According to an independent-particle absorption spectrum (r2SCAN+rVV10, shifted to HSE06's gap), K4P2Zn in R-3m has a Δn(589 nm) of 0.752, an index of refraction at 589 nm of 2.53 and a calculated offset of the absorption edge above E_g of 0.79 eV.

At the vdW-DF-cx level, CuO3Sr2 in Immm shows a highest magnetic moment on any atom of 0.21 Bohr magnetons, a magnetization of 0.00 T and a magnetic energy difference ΔE = E_other − E_FM (lowest-energy other order) of -9 meV per magnetic atom. Experiment gives it an ordered moment of 0.06 μB (for Cu).

At the DFT (r2SCAN) level, Hg2Na3Pb2Tm in P4/mmm (remark: 4f moments left out) shows a net magnetization of 0.00 μB/atom.

At the hybrid DFT (HSE06) level, Na5LuMo4O16 in I41/a shows a calculated band gap of 5.29 eV.

At the r2SCAN, of the electrons alone, at long wavelengths level, KMgScTe3 in Cmcm shows a refractive index of 2.529 and a Δn of 0.500.

According to hybrid DFT (HSE06), CaMn2Bi2 in P-3m1 has a calculated minimum direct band gap of 1.15 eV.

At the DFT-PBEsol level, Al2NiPt2Sr in Cmmm shows a phonon-limited resistivity along the most conductive direction at 300 K of 4.26 μΩ cm, a resistivity anisotropy ρ_max/ρ_min of 5.63, a phonon contribution to the electrical resistivity at 77 K (Ziman formula) of 1.62 μΩ cm, a temperature coefficient of the phonon-limited resistivity at 300 K of 0.36 % per K, a Drude scattering time τ at 300 K of 18.9 fs and an unscreened plasma energy ħω_p calculated with the PBEsol functional of 5.25 eV.

According to DFT (r2SCAN), LaSi2Th in Cmcm has a net magnetization of 0.00 μB/atom.

According to DFT (r2SCAN), SrZnH4 in I41/a has a mean atomic volume of 12.4 Å³/atom.

According to HSE06, on the structure from r2SCAN, of the electrons alone, at long wavelengths, α-Al2O3 has a refractive index n (HSE06) of 1.745 and a Δn (HSE06) of 0.007. Experimentally, Al2O3 (R-3c) has a refractive index of 1.768 (corundum, at 589.3 nm, birefringent) and a size of the birefringence of 0.008 (sapphire, single crystal, at 1053 nm).

According to r2SCAN, of the electrons alone, at long wavelengths, PtRa4Se3 in Pm-3m has a Δn of 0.000 and a refractive index of 2.391.

At the r2SCAN, from the Fermi surface level, Th6Pd5Au3 in R3 shows an average plasma frequency ω_p of 1.93 eV.

At the r2SCAN, at 300 K with vibrations level, alpha-O8V2Zn3 shows an equilibrium volume at 300 K (r2SCAN + phonons) of 11.22 Å³/atom.

At the DFT-PBEsol level, Ir2RaSi2 in I4/mmm shows a mean atomic volume of 20.8 Å³/atom.

At the DFT (r2SCAN) level, LiScTe2 in I41/amd shows an electronic dielectric constant of 10.02, a wavenumber of the softest optical phonon of 51 1/cm, a wavenumber of the highest vibrational mode at the Brillouin zone center with TO–LO splitting of 271 1/cm, a largest principal refractive index of 3.20 and a largest principal Born effective charge of Sc of 4.84 e.

According to linear response in PBEsol, rock-salt InAs in Fm-3m has a λ of 0.93.

At the r2SCAN+rVV10 level, cubic Br3CaCs shows a mass density of 3.79 g/cc, an energy relative to the most stable decomposition products of -14 meV/atom and an E_coh of 3.74 eV/atom. Measurements on Br3CaCs (Pm-3m) find a density of 3.72 g/cm³ (Eu2+-doped).

According to r2SCAN+rVV10, Fe2P-type BaI2 has a calculated band gap of 3.35 eV.

According to DFT (r2SCAN), N2Te3Y4 in C2/m has a calculated band gap of 0.83 eV.

At the hybrid DFT (HSE06) level, As2CuLi3Mn in Pnma shows a calculated minimum direct band gap of 1.02 eV.

According to DFT (r2SCAN), CO3Sr in P63mc has a static dielectric constant κ of 7.6. In experiments on CO3Sr (strontianite), the static permittivity is 8.85 (at 167 kHz).

According to DFT (r2SCAN), O4SbV in C2/c has a net magnetization of 0.00 μB/atom.

According to isotropic Eliashberg theory in r2SCAN, ClHZr in R-3m has a r2SCAN-based critical temperature within the isotropic Migdal–Eliashberg formalism of 2.9 K.

At the r2SCAN+rVV10 level, Lu2Te3 in Fddd shows a static dielectric constant κ of 17.0.

At the r2SCAN+rVV10 level, K2YInCl6 in Fm-3m shows a mass density of 2.38 g/cc, an energy relative to the most stable decomposition products of 159 meV/atom and an E_coh of 3.77 eV/atom.

At the rev-vdW-DF2 level, paraelectric ISSb shows an E_form of -0.35 eV/atom. In experiments on ISSb (phase not stated), the formation enthalpy is -25.4 kcal/mol, or -0.367 eV/atom (vapour pressure measurement).

At the r2SCAN+rVV10 level, Rb2C6H in P-3m1 shows an E_form of -0.10 eV/atom.

At the DFT (r2SCAN) level, AsCuLi2 in P63/mmc shows a mean atomic volume of 14.8 Å³/atom.

At the DFT (r2SCAN) level, Ca3In in Pm-3m shows a net magnetization of 0.20 μB/atom.

At the hybrid DFT (HSE06) level, CsBeBr3 in Immm shows a calculated band gap of 6.15 eV.

According to r2SCAN+rVV10, INbTe in C2/m has a mean atomic volume of 29.1 Å³/atom.

At the r2SCAN+rVV10 level, Li3Pt2BC in P-6m2 shows a mean atomic volume of 10.9 Å³/atom.